Q: What does PBEsol ΔSCF on r2SCAN+rVV10 geometries give for an O atom (in C8H10O2Ru; bonded to C, and to Ru of the surface; one of 2 alike) of the adsorbed product of the step Ru(dmbd)(CO)3 → Ru(dmbd)(CO)2* + CO* (dmbd = 2,3-dimethylbutadiene) on Ru(0001), with a quarter layer of O in hcp hollows (2×2) (coverage 0.99 per nm²) (remark: not checked against measurements; the product may have lower forms)?
A: The O 1s core-level shift relative to O bonded to C in gas-phase Ru(dmbd)(CO)3, with the work function of the adsorbate-free surface added is -2.71 eV.

Task: estimate the HSE06 ΔSCF on r2SCAN geometries result for an O atom (neighbours Ga at 1.83 Å (which has 4 O), In at 2.24 Å (6 O), In at 2.24 Å (6 O)) in amorphous In-Ga-Zn oxide (In:Ga:Zn = 2:2:1) (defect-free, quenched sample 2) (remark: not checked against measurements; a learned potential made the glass).
Answer: O 1s core-level binding energy shift relative to the O average in the defect-free film 0.02 eV

Q: What does HSE06 ΔSCF on r2SCAN+rVV10 geometries give for an O atom (in a molecule with no bond to the surface; bonded to C and Si) of intact adsorbed SiPh(OMe)3 on non-crystalline SiO2 carrying 4.1 OH per nm² of surface (coverage 0.69 per nm²) (remark: not checked against measurements; one small patch, and a learned potential made the glass; the surface is metastable, as it has a lower form)?
A: The core-level O 1s binding-energy shift (relative to O bonded to C and Si in gaseous SiPh(OMe)3) is 0.16 eV.

Task: estimate the HSE06 ΔSCF on r2SCAN geometries result for an O atom (of a hydroxyl; neighbours Zn at 1.98 Å (which has 5 O), In at 2.06 Å (5 O); H at 0.985 Å; 0.98 Å from the defect) at interstitial H (charge +1; as a hydroxyl; nearest metals Zn at 2.5 Å, In at 2.5 Å, In at 2.6 Å, Ga at 2.7 Å and In at 3.1 Å) in amorphous In-Ga-Zn-O (In:Ga:Zn = 2:1:1) (remark: a learned potential made the glass; without the cell's charged background, about 0.2 eV higher per unit of positive charge).
Answer: O 1s core-level binding energy shift relative to the O average in the defect-free film 0.96 eV

Q: What does PBEsol ΔSCF on r2SCAN geometries give for a sulfur-on-oxygen substitution in rutile SnO2 (charge 0, atom: O with 3 Sn at 1.94 to 2.04 Å, 4.2 Å from the defect) (remark: such values missed their lab check)?
A: The O 1s binding energy shift with respect to the pristine bulk is 0.45 eV.

Q: What does PBEsol ΔSCF on HSE06 geometries give for an O atom (bonded to 1 Si at 1.60 Å and 2 Hf at 2.09 to 2.23 Å; 0.1 Å into the amorphous HfO2 from the SiO2/HfO2 interface nearest the channel's lower face) in a stack of HfO2/SiO2 on a (001)-oriented silicon substrate (remark: atoms' shifts narrowly missed their lab check; one small model of the interface; includes this model's interface dipole)?
A: The O 1s core-level shift relative to the mean binding energy inside the amorphous SiO2 on the channel's top face is -0.51 eV, the O 1s initial-state shift with respect to the average binding energy in the interior of the amorphous SiO2 on top of the channel is 0.00 eV and the O 1s final-state shift vs. the mean peak position inside the a-SiO2 on the channel's top face is -0.51 eV.

Q: What does HSE06 ΔSCF on r2SCAN geometries give for an O atom (neighbours Ga at 1.87 Å (which has 4 O), Ga at 1.89 Å (5 O), Ga at 2.07 Å (6 O), Ga at 2.32 Å (5 O)) in amorphous-phase Ga2O3 (defect-free, quenched sample 4) (remark: not checked against measurements; a learned potential made the glass)?
A: The O 1s core-level binding energy shift relative to the O average in the defect-free film is -0.02 eV.

Task: estimate the LAK ΔSCF on r2SCAN geometries result for an O atom (neighbours Zn at 1.98 Å (which has 3 O), Zn at 2.09 Å (5 O), In at 2.20 Å (6 O), In at 2.23 Å (5 O); 2.45 Å from the defect) at an O vacancy (charge 0; the missing O was bonded to 3 In and 1 Zn; nearest metals In at 1.7 Å, Zn at 1.8 Å, In at 2.2 Å, In at 3.0 Å and In at 3.3 Å) in a-InZnO (In:Zn = 2:1) (remark: not checked against measurements; a learned potential made the glass; it may ionize in a larger cell).
Answer: O 1s core-level binding energy shift relative to the O average in the defect-free film -0.20 eV

Task: estimate the PBEsol ΔSCF on HSE06 geometries result for an O atom (bonded to 2 Si at 1.61 to 1.64 Å with an angle of 165°; 1.6 Å from the defect's centre; 0.3 Å into the amorphous SiO2 from the interface) at a Si dangling bond (backed by two Si and one O) (charge 0; spin moment 1 μB; 0.8 Å into the Si from the interface) in a stack of SiO2 on Si(001) under 1.5% biaxial tension (remark: atoms' shifts narrowly missed their lab check; one small model of the interface; the mean of any spin-split line).
Answer: O 1s core-level shift relative to the same atom in the defect-free structure -0.05 eV

Task: estimate the HSE06 ΔSCF result for an O atom (bonded to 2 Si at 1.62 to 1.63 Å with an angle of 125°; 6.1 Å into the amorphous SiO2 from the interface) in a stack of nitrided SiO2 on 4H-SiC(11-20) (remark: atoms' shifts narrowly missed their lab check; one small model of the interface).
Answer: core-level shift (CLS) of O 1s from its mean binding energy at interior sites of the amorphous SiO2 -0.12 eV

Task: estimate the HSE06 ΔSCF on r2SCAN geometries result for an O atom (neighbours Ga at 1.94 Å (which has 4 O), In at 2.14 Å (5 O), In at 2.16 Å (6 O), In at 2.25 Å (6 O); 3.78 Å from the defect) at interstitial H (charge -1; as H on metal; nearest metals In at 1.9 Å, Ga at 2.0 Å, Ga at 2.1 Å, Ga at 2.8 Å and Zn at 3.4 Å) in amorphous In-Ga-Zn-O (In:Ga:Zn = 4:2:3) (remark: not checked against measurements; a learned potential made the glass; usually not the lowest form at this charge; without the cell's charged background, about 0.2 eV higher per unit of positive charge).
Answer: O 1s core-level binding energy shift relative to the O average in the defect-free film -0.35 eV

Task: estimate the PBEsol ΔSCF on r2SCAN geometries result for a complex of an aluminum-on-gallium substitution and a native oxygen interstitial in ZnGaInO4 (space group #10) (Ga and Zn ordered in rows, charge 0, on the O site with 1 Ga at 1.94 Å and 3 In at 2.21 to 2.23 Å, atom: O with 1 Al at 1.84 Å, 2 Zn at 1.97 Å, 1 Ga at 2.01 Å and 1 O at 2.37 Å, 1.8 Å from the defect) (remark: such values missed their lab check).
Answer: O 1s binding energy shift with respect to the corresponding site in the pristine bulk -0.01 eV and O 1s BE shift referenced to the mean over O sites in the pristine host 0.08 eV

Q: What does PBEsol ΔSCF on r2SCAN geometries give for vanadium (V, which isn't a vacancy) on Hf's site in monoclinic HfO2 (space group P21/c) (charge +1, atom: O with 1 V at 1.76 Å and 2 Hf at 2.23 to 2.27 Å, 1.8 Å from the defect) (remark: such values missed their lab check)?
A: The O 1s binding energy shift with respect to the corresponding site in the pristine bulk is 0.82 eV and the O 1s BE shift referenced to the mean over O sites in the pristine host is 0.58 eV.

Q: What does r2SCAN ΔSCF on HSE06 geometries give for an O atom (bonded to 2 Ga at 1.84 to 1.85 Å and 1 In at 2.37 Å; 1.9 Å from the defect's centre; 3.8 Å into the amorphous InGaZnO4 from the interface) at a Ga vacancy with added H (charge 0; 2.8 Å into the amorphous InGaZnO4 from the interface) in a stack of bilayer of a-SiO2 on top of a-InGaZnO4 (remark: atoms' shifts narrowly missed their lab check; one small model of the interface; includes a wider rearrangement of the stack)?
A: The core-level shift (CLS) of O 1s from its mean binding energy inside the pristine (defect-free) amorphous InGaZnO4 is -0.05 eV.

Q: What does r2SCAN ΔSCF give for an O atom (of a hydroxyl; neighbours Ga at 2.03 Å (which has 6 O), In at 2.18 Å (4 O), In at 2.22 Å (6 O); H at 0.971 Å; 0.97 Å from the defect) at interstitial H (charge -1; as a hydroxyl; nearest metals Ga at 2.3 Å, In at 2.5 Å, In at 2.5 Å, In at 2.8 Å and Ga at 2.9 Å) in amorphous In-Ga-Zn-O (In:Ga:Zn = 3:1:1) (remark: a learned potential made the glass; it may ionize in a larger cell; metals trap two of the electrons, and in HSE06 such forms are almost never as stable as charge +1; includes a lasting rearrangement of the glass; without the cell's charged background, about 0.2 eV higher per unit of positive charge)?
A: The O 1s core-level binding energy shift relative to the O average in the defect-free film is 1.46 eV.

Task: estimate the LAK ΔSCF on r2SCAN geometries result for an O atom (neighbours In at 2.09 Å (which has 6 O), In at 2.14 Å (6 O), In at 2.23 Å (5 O); 2.82 Å from the defect) at interstitial H (charge -1; as H on metal; nearest metals Zn at 1.7 Å, In at 1.9 Å, Zn at 2.5 Å, Zn at 3.2 Å and In at 3.3 Å) in a-InZnO (In:Zn = 1:1) (remark: not checked against measurements; a learned potential made the glass; usually not the lowest form at this charge; without the cell's charged background, about 0.2 eV higher per unit of positive charge).
Answer: O 1s core-level binding energy shift relative to the O average in the defect-free film -0.78 eV

Task: estimate the HSE06 ΔSCF on r2SCAN geometries result for an O atom (neighbours Ga at 1.86 Å (which has 5 O), Zn at 1.95 Å (4 O), In at 2.08 Å (5 O); 3.62 Å from the defect) at an O vacancy holding one H (charge -1; as H on metal; the missing O was bonded to 1 In, 2 Ga and 1 Zn; nearest metals Zn at 1.8 Å, In at 2.2 Å, Ga at 2.4 Å, Ga at 3.1 Å and Zn at 3.4 Å) in amorphous In-Ga-Zn-O (In:Ga:Zn = 1:2:1) (remark: not checked against measurements; a learned potential made the glass; it may ionize in a larger cell; metals trap two of the electrons, and in HSE06 such forms are almost never as stable as charge +1; without the cell's charged background, about 0.2 eV higher per unit of positive charge).
Answer: O 1s core-level binding energy shift relative to the O average in the defect-free film -0.80 eV

Q: What does PBEsol ΔSCF on HSE06 geometries give for an O atom (bonded to 3 Hf at 2.00 to 2.21 Å; 0.3 Å from the defect's centre; 4.3 Å into the amorphous HfO2 from the interface) at an O vacancy (charge +2; 4.4 Å into the amorphous HfO2 from the interface) in a stack of bilayer of a-HfO2 on top of a-In3GaZn2O8 (remark: atoms' shifts narrowly missed their lab check; one small model of the interface; includes a wider rearrangement of the stack; atoms move off their sites; the defect has rebonded away from its first site; includes this model's interface dipole)?
A: The core-level shift (CLS) of O 1s from its mean binding energy inside the pristine (defect-free) amorphous In3GaZn2O8 is 0.30 eV, the O 1s ΔBE (initial-state part, ref. mean BE inside a-In3GaZn2O8 without the defect) is 0.17 eV and the core-hole screening part of the oxygen 1s XPS peak shift from the mean position inside the defect-free amorphous In3GaZn2O8 layer is 0.13 eV.

Task: estimate the PBEsol ΔSCF on HSE06 geometries result for an O atom (bonded to 3 Al at 1.78 to 1.91 Å; 2.8 Å from the defect's centre; 4.1 Å into the amorphous Al2O3 from the interface) at an O vacancy (charge +2; 5.8 Å into the amorphous Al2O3 from the interface) in a stack of Al2O3 on cation-terminated In0.5Ga0.5As(001) (remark: atoms' shifts narrowly missed their lab check; one small model of the interface; the alloy is an ordered stand-in; atoms move off their sites).
Answer: core-level shift (CLS) of O 1s from its mean binding energy inside the pristine (defect-free) amorphous Al2O3 -0.09 eV, O 1s ΔBE (initial-state part, ref. mean BE inside a-Al2O3 without the defect) 0.21 eV and core-hole screening part of the oxygen 1s XPS peak shift from the mean position inside the defect-free amorphous Al2O3 layer -0.30 eV

Task: estimate the HSE06 ΔSCF on r2SCAN geometries result for an O atom (neighbours Ga at 1.80 Å (which has 4 O), Zn at 1.90 Å (3 O), Zn at 1.93 Å (4 O); 2.47 Å from the defect) at interstitial H (charge -1; as H on metal; nearest metals Zn at 1.6 Å, Zn at 1.7 Å, Zn at 2.4 Å, Zn at 2.8 Å and Ga at 3.5 Å) in a-GaZnO (Ga:Zn = 2:1) (remark: not checked against measurements; a learned potential made the glass; usually not the lowest form at this charge; includes a lasting rearrangement of the glass; without the cell's charged background, about 0.2 eV higher per unit of positive charge).
Answer: O 1s core-level binding energy shift relative to the O average in the defect-free film -0.42 eV

Q: What does PBEsol ΔSCF on r2SCAN geometries give for As on Si's site next to interstitial O in diamond cubic Si (space group Fd-3m) (charge +1, atom: O with 2 Si at 1.60 to 1.63 Å, part of the defect) (remark: such values missed their lab check; one k-point can split like atoms by about 0.3 eV)?
A: The O 1s XPS chemical shift vs. interstitial O (q = 0) is 0.47 eV.

Q: What does r2SCAN ΔSCF give for a complex of an oxygen-on-sulfur substitution and a vacancy on the molybdenum sublattice in 2H-MoS2 (2H polytype, at the measured lattice, charge -2, atom: O with 2 Mo at 1.91 to 2.00 Å, part of the defect) (remark: such values missed their lab check)?
A: The O 1s XPS chemical shift vs. O on the S site (q = 0) is -1.87 eV, the initial-state O 1s binding-energy shift with respect to the O_S defect with charge 0 is -1.67 eV and the final-state contribution to the O 1s core-level shift relative to O on the S site in charge state 0 is -0.20 eV.

Task: estimate the HSE06 ΔSCF on r2SCAN geometries result for a complex of a tungsten-on-indium substitution and a vacancy on the indium sublattice in c-In2O3 (charge 0, on the In site with 6 O at 2.18 Å and the In site with 6 O at 2.13 to 2.23 Å, atom: O with 1 W at 1.81 Å and 2 In at 2.25 to 2.48 Å, 1.8 Å from the defect) (remark: such values missed their lab check).
Answer: O 1s binding energy shift with respect to the pristine bulk 0.98 eV

Q: What does LAK ΔSCF on r2SCAN geometries give for an O atom (neighbours Ga at 2.02 Å (which has 5 O), In at 2.17 Å (5 O), In at 2.19 Å (6 O), Ga at 2.27 Å (4 O); 2.37 Å from the defect) at an O vacancy (charge 0; the missing O was bonded to 3 In and 1 Ga; nearest metals Ga at 1.8 Å, In at 1.8 Å, In at 2.2 Å, In at 2.5 Å and Ga at 3.3 Å) in a-InGaO (In:Ga = 1:1) (remark: not checked against measurements; a learned potential made the glass)?
A: The O 1s core-level binding energy shift relative to the O average in the defect-free film is -0.03 eV.

Q: What does HSE06 ΔSCF give for an O atom (bonded to 3 Al at 1.78 to 1.82 Å; 0.4 Å into the amorphous Al2O3 from the interface) in a stack of amorphous Al2O3 on amorphous Si3N4 (remark: atoms' shifts narrowly missed their lab check; one small model of the interface)?
A: The core-level shift (CLS) of O 1s from its mean binding energy at interior sites of the amorphous Al2O3 is -0.22 eV.

Task: estimate the r2SCAN ΔSCF on HSE06 geometries result for an O atom (bonded to 1 Si at 1.70 Å, 1 Zr at 2.06 Å and 1 Hf at 2.20 Å; 2.2 Å from the defect's centre; 0.1 Å into the amorphous SiO2 from the interface) at an O vacancy (charge -2; 0.3 Å into the orthorhombic Hf0.5Zr0.5O2 from the interface) in a stack of o-Hf0.5Zr0.5O2(100) on a-SiO2 (remark: atoms' shifts narrowly missed their lab check; one small model of the interface; the alloy is an ordered stand-in).
Answer: O 1s core-level shift relative to the same atom in the defect-free structure -1.28 eV

Task: estimate the r2SCAN ΔSCF result for an O atom (bonded to 1 Al at 1.81 Å and 3 W at 2.03 to 2.15 Å; 3.0 Å from the defect's centre; 1.1 Å outside the electrode's outer plane) at Cl on O's site (1.8 Å into the amorphous Al2O3 from the electrode's outer plane) in a stack of W(110)/a-Al2O3/W(110) stack with 6.2 extra O atoms per nm² (remark: atoms' shifts narrowly missed their lab check; one small model of the interface; the stack has a lower, rebuilt form; includes a wider rearrangement of the stack; atoms move off their sites; the shift's zero is unsure by a few tenths of an eV).
Answer: O 1s binding energy minus its average over sites 3 to 5.5 Å from the metal in amorphous Al2O3 without the defect -0.53 eV

Task: estimate the HSE06 ΔSCF on r2SCAN geometries result for an O atom (neighbours Zn at 1.86 Å (which has 4 O), Zn at 1.90 Å (4 O), In at 2.07 Å (5 O); 3.94 Å from the defect) at an O vacancy holding two H (charge 0; as two H on metals; the missing O was bonded to 1 In, 1 Ga and 2 Zn; nearest metals Zn at 1.9 Å, Ga at 1.9 Å, Zn at 2.2 Å, In at 2.8 Å and Ga at 3.4 Å) in amorphous In-Ga-Zn-O (In:Ga:Zn = 3:1:2) (remark: not checked against measurements; a learned potential made the glass).
Answer: O 1s core-level binding energy shift relative to the O average in the defect-free film -0.61 eV

Q: What does PBEsol ΔSCF on r2SCAN geometries give for Y on Zr's site next to a vacancy of O in HfZrO4 (space group Pc) (polar orthorhombic phase, Hf and Zr in alternate (001) planes, charge +1, on the O site with 2 Zr at 2.04 to 2.16 Å and 1 Hf at 2.13 Å, atom: O with 2 Hf at 2.11 to 2.22 Å, 1 Zr at 2.19 Å and 1 Y at 2.27 Å, 2.3 Å from the defect) (remark: such values missed their lab check)?
A: The O 1s binding energy shift with respect to the corresponding site in the pristine bulk is -0.12 eV and the O 1s BE shift referenced to the mean over O sites in the pristine host is 0.10 eV.

Q: What does LAK ΔSCF on r2SCAN geometries give for an O atom (neighbours Ga at 1.81 Å (which has 4 O), Zn at 1.96 Å (4 O), In at 2.11 Å (5 O)) in amorphous In-Ga-Zn oxide (In:Ga:Zn = 1:3:2) (defect-free, quenched sample 2) (remark: not checked against measurements; a learned potential made the glass)?
A: The O 1s core-level binding energy shift relative to the O average in the defect-free film is -0.85 eV.

Task: estimate the r2SCAN ΔSCF result for an O atom (bonded to 1 Si at 1.67 Å and 2 Hf at 2.11 to 2.28 Å; bonded to the added Si; 2.0 Å into the monoclinic HfO2(010) from the electrode's outer plane) at Si on Ti's site (0.4 Å outside the electrode's outer plane) in a stack of stack of HfO2 (monoclinic, (010) orientation) between TiN(001) electrodes with its oxygen content raised by 3.7 atoms/nm² (remark: atoms' shifts narrowly missed their lab check; one small model of the interface).
Answer: O 1s core-level shift relative to the same atom in the defect-free structure 1.09 eV

Q: What does r2SCAN ΔSCF on r2SCAN+rVV10 geometries give for an O atom (in C10H14IrO4; bonded to C and Ir; O-C 1.28 Å, O-Ir 1.99 Å; one of 2 alike) of the adsorbed product of the step O-H* + Ir(acac)3 → O-Ir(acac)2* + Hacac on hydroxylated alpha-phase Al2O3 (0001) with 15.3 × 10¹⁴ bridging OH groups per cm² (coverage 0.73 per nm²) (remark: not checked against measurements; the product may have lower forms)?
A: The core-level O 1s binding-energy shift (relative to O bonded to C and Ir in gaseous Ir(acac)3) is -0.56 eV, the initial-state part of the O 1s shift (relative to O bonded to C and Ir in gaseous Ir(acac)3) is 0.13 eV and the final-state (screening) part of the O 1s shift (relative to O bonded to C and Ir in gaseous Ir(acac)3) is -0.69 eV.